First-principles data

monoclinic ZrO2 [P21/c], Nb on Zr's site next to a vacancy of O, charge +2, spin 1/2, on the O site with 3 Zr at a mean 2.09 Å, about C1 symmetry, nucleus: O with 3 Zr at 2.07 to 2.11 Å, 3.64 Å from the atom with the most spin by PBEsol on HSE06 geometries → ¹⁷O hyperfine coupling (A$_{xx}$ + A$_{yy}$ + A$_{zz}$)/3 -5.11 MHz, anisotropic ¹⁷O hyperfine coupling constant b (A∥ = a + 2b) -1.32 MHz, C$_Q$(¹⁷O) -1.03 MHz, spin-up minus spin-down electron count in the atom's Voronoi cell 0.021 electrons
HfO2 [Pca21], N on O's site next to N on O's site, charge +1, spin 1/2, on the O site with 3 Hf at a mean 2.10 Å and the O site with 3 Hf at a mean 2.10 Å, about C1 symmetry, nucleus: O with 4 Hf at 2.10 to 2.31 Å, 2.52 Å from the atom with the most spin by r2SCAN on HSE06 geometries (remark: the electron may be partly the host's own; in a test radical the isotropic part was over 25% off the all-electron value) → ¹⁷O hyperfine coupling (A$_{xx}$ + A$_{yy}$ + A$_{zz}$)/3 -4.12 MHz, anisotropic ¹⁷O hyperfine coupling constant b (A∥ = a + 2b) -1.69 MHz
alpha-quartz SiO$_2$, magnesium-sulfur pair ($\mathrm{Mg_{Si}}$–$\mathrm{S_{O}}$), charge -1, spin 1/2, about C1 symmetry, nucleus: O with 2 Si at 1.61 to 1.62 Å, 3.17 Å from the atom with the most spin by r2SCAN on HSE06 geometries (remark: in a test radical the isotropic part was over 25% off the all-electron value) → ¹⁷O hyperfine coupling (A$_{xx}$ + A$_{yy}$ + A$_{zz}$)/3 -12.9 MHz, anisotropic ¹⁷O hyperfine coupling constant b (A∥ = a + 2b) -2.99 MHz
ZnO, iridium substitutional on zinc ($\mathrm{Ir_{Zn}}$), charge +1, spin 1, about Cs symmetry, nucleus: O with 3 Zn at 1.96 to 2.04 Å and 1 Ir at 2.01 Å, 2.01 Å from the atom with the most spin, mean of 2 alike by PBEsol on HSE06 geometries → ¹⁷O hyperfine coupling (A$_{xx}$ + A$_{yy}$ + A$_{zz}$)/3 -15.3 MHz, anisotropic ¹⁷O hyperfine coupling constant b (A∥ = a + 2b) 5.86 MHz, spin-up minus spin-down electron count in the atom's Voronoi cell 0.157 electrons
cassiterite (SnO$_2$), indium-nitrogen pair ($\mathrm{In_{Sn}}$–$\mathrm{N_{O}}$), charge +3, spin 1/2, about C1 symmetry, nucleus: O with 1 N at 1.36 Å and 2 Sn at 2.24 Å, 1.36 Å from the atom with the most spin by hybrid DFT (HSE06) → ¹⁷O hyperfine coupling (A$_{xx}$ + A$_{yy}$ + A$_{zz}$)/3 -8.31 MHz, anisotropic ¹⁷O hyperfine coupling constant b (A∥ = a + 2b) -16.3 MHz, C$_Q$(¹⁷O) -12.4 MHz, η$_{EFG}$ 0.80, spin-up minus spin-down electron count in the atom's Voronoi cell 0.088 electrons, l = 0 projected spin population in the atom's PAW sphere 0.001 electrons
MgO, nitrogen-sodium pair ($\mathrm{N_{O}}$–$\mathrm{Na_{Mg}}$), charge 0, spin 1, about C2v symmetry, nucleus: O with 6 Mg at 2.09 to 2.11 Å, 3.01 Å from the atom with the most spin, mean of 2 alike by hybrid DFT (HSE06) → ¹⁷O hyperfine coupling (A$_{xx}$ + A$_{yy}$ + A$_{zz}$)/3 1.30 MHz, anisotropic ¹⁷O hyperfine coupling constant b (A∥ = a + 2b) -0.15 MHz, C$_Q$(¹⁷O) -0.31 MHz, η$_{EFG}$ 0.87, spin-up minus spin-down electron count in the atom's Voronoi cell -0.003 electrons, p-orbital spin population in the atom's PAW sphere -0.002 electrons
ordered Hf$_{0.5}$Zr$_{0.5}$O$_2$ [Pc], gallium-titanium pair ($\mathrm{Ga_{Hf}}$–$\mathrm{Ti_{Hf}}$), polar orthorhombic phase, Hf and Zr in alternate (001) planes, charge 0, spin 1/2, about C1 symmetry, nucleus: O with 1 Ti at 1.85 Å and 1 Zr at 2.18 Å, with the most spin by DD-PBE0 on HSE06 geometries (remark: a lower, rearranged state exists) → ¹⁷O hyperfine coupling (A$_{xx}$ + A$_{yy}$ + A$_{zz}$)/3 -45.2 MHz, anisotropic ¹⁷O hyperfine coupling constant b (A∥ = a + 2b) -79.9 MHz, C$_Q$(¹⁷O) -7.76 MHz, spin-up minus spin-down electron count in the atom's Voronoi cell 0.507 electrons
beta-Ga2O3 [C2/m], In on Ga's site next to a vacancy of O, charge +1, spin 1/2, on the Ga site with 4 O at a mean 1.84 Å and the O site with 3 Ga at a mean 1.91 Å, about Cs symmetry, nucleus: O with 2 Ga at 1.82 to 1.92 Å and 1 In at 2.05 Å, 2.05 Å from the atom with the most spin, mean of 2 alike by DD-PBE0 on HSE06 geometries (remark: this charge is never the stable one) → ¹⁷O hyperfine coupling (A$_{xx}$ + A$_{yy}$ + A$_{zz}$)/3 -31.8 MHz, anisotropic ¹⁷O hyperfine coupling constant b (A∥ = a + 2b) -10.4 MHz, C$_Q$(¹⁷O) 6.57 MHz, spin-up minus spin-down electron count in the atom's Voronoi cell 0.060 electrons
α-Al$_2$O$_3$, mercury substitutional on aluminum ($\mathrm{Hg_{Al}}$), charge 0, spin 1/2, about C1 symmetry, nucleus: O with 3 Al at 1.83 to 1.96 Å and 1 Hg at 2.28 Å, 2.69 Å from the atom with the most spin by PBEsol on HSE06 geometries → ¹⁷O hyperfine coupling (A$_{xx}$ + A$_{yy}$ + A$_{zz}$)/3 -8.17 MHz, anisotropic ¹⁷O hyperfine coupling constant b (A∥ = a + 2b) -13.0 MHz, C$_Q$(¹⁷O) 1.66 MHz, spin-up minus spin-down electron count in the atom's Voronoi cell 0.078 electrons
bixbyite In2O3 [Ia-3], Ir on In's site, charge +2, spin 1, on the In site with 6 O at a mean 2.18 Å, about Ci symmetry, nucleus: O with 1 Ir at 2.02 Å and 3 In at 2.22 to 2.28 Å, 2.02 Å from the atom with the most spin, mean of 2 alike by r2SCAN on HSE06 geometries (remark: in a test radical the isotropic part was over 25% off the all-electron value) → ¹⁷O hyperfine coupling (A$_{xx}$ + A$_{yy}$ + A$_{zz}$)/3 -1.76 MHz, anisotropic ¹⁷O hyperfine coupling constant b (A∥ = a + 2b) -2.28 MHz
alpha-quartz GeO$_2$, hafnium-vacancy pair ($\mathrm{Hf_{Ge}}$–$\mathrm{V_{Ge}}$), charge -1, spin 1/2, about C1 symmetry, nucleus: O with 1 Ge at 1.70 Å and 1 Hf at 2.10 Å, part of the defect, 2.51 Å from the atom with the most spin by r2SCAN on HSE06 geometries (remark: in a test radical the isotropic part was over 25% off the all-electron value) → ¹⁷O hyperfine coupling (A$_{xx}$ + A$_{yy}$ + A$_{zz}$)/3 -12.2 MHz, anisotropic ¹⁷O hyperfine coupling constant b (A∥ = a + 2b) -5.90 MHz
ZrSiO$_4$ [I4$_1$/amd], lanthanum-vacancy pair ($\mathrm{La_{Zr}}$–$\mathrm{V_{O}}$), charge +2, spin 1/2, about C1 symmetry, nucleus: O with 1 Si at 1.65 Å and 2 Zr at 2.19 to 2.29 Å, 2.29 Å from the atom with the most spin by r2SCAN on HSE06 geometries (remark: the defect's images may have set the spin's place; in a test radical the isotropic part was over 25% off the all-electron value) → ¹⁷O hyperfine coupling (A$_{xx}$ + A$_{yy}$ + A$_{zz}$)/3 -58.7 MHz, anisotropic ¹⁷O hyperfine coupling constant b (A∥ = a + 2b) -49.7 MHz
bixbyite Y$_2$O$_3$, hafnium-vacancy pair ($\mathrm{Hf_{Y}}$–$\mathrm{V_{Y}}$), charge -1, spin 1/2, on the Y site with 6 O at a mean 2.28 Å and the Y site with 6 O at a mean 2.28 Å, about C1 symmetry, nucleus: O with 3 Y at 2.14 to 2.21 Å, 3.18 Å from the atom with the most spin by r2SCAN on HSE06 geometries (remark: this charge is never the stable one; in a test radical the isotropic part was over 25% off the all-electron value) → ¹⁷O hyperfine coupling (A$_{xx}$ + A$_{yy}$ + A$_{zz}$)/3 -6.23 MHz, anisotropic ¹⁷O hyperfine coupling constant b (A∥ = a + 2b) -6.90 MHz
rutile TiO$_2$ [P4$_2$/mnm], osmium substitutional on titanium ($\mathrm{Os_{Ti}}$), charge 0, spin 1, about D2h symmetry, nucleus: O with 1 Os at 1.95 Å and 2 Ti at 2.00 Å, 1.95 Å from the atom with the most spin, mean of 2 alike by hybrid DFT (HSE06) → ¹⁷O hyperfine coupling (A$_{xx}$ + A$_{yy}$ + A$_{zz}$)/3 -0.04 MHz, anisotropic ¹⁷O hyperfine coupling constant b (A∥ = a + 2b) 4.26 MHz, C$_Q$(¹⁷O) -3.44 MHz, η$_{EFG}$ 0.62, spin-up minus spin-down electron count in the atom's Voronoi cell 0.113 electrons, p-orbital spin population in the atom's PAW sphere 0.063 electrons
hexagonal La$_2$O$_3$ [P$\bar{3}$m1], aluminum-strontium pair ($\mathrm{Al_{La}}$–$\mathrm{Sr_{La}}$), charge 0, spin 1/2, about C1 symmetry, nucleus: O with 4 La at 2.38 to 2.47 Å, 2.91 Å from the atom with the most spin by DD-PBE0 on HSE06 geometries (remark: a lower, rearranged state exists) → ¹⁷O hyperfine coupling (A$_{xx}$ + A$_{yy}$ + A$_{zz}$)/3 -3.96 MHz, anisotropic ¹⁷O hyperfine coupling constant b (A∥ = a + 2b) -5.74 MHz, C$_Q$(¹⁷O) -0.89 MHz, spin-up minus spin-down electron count in the atom's Voronoi cell 0.032 electrons
HfSiO$_4$ [I4$_1$/amd], lanthanum-titanium pair ($\mathrm{La_{Hf}}$–$\mathrm{Ti_{Hf}}$), charge +1, spin 1, about C1 symmetry, nucleus: O with 1 Si at 1.66 Å and 2 Hf at 2.20 to 2.29 Å, 8.21 Å from the atom with the most spin by r2SCAN on HSE06 geometries (remark: in a test radical the isotropic part was over 25% off the all-electron value) → ¹⁷O hyperfine coupling (A$_{xx}$ + A$_{yy}$ + A$_{zz}$)/3 -32.6 MHz, anisotropic ¹⁷O hyperfine coupling constant b (A∥ = a + 2b) -28.1 MHz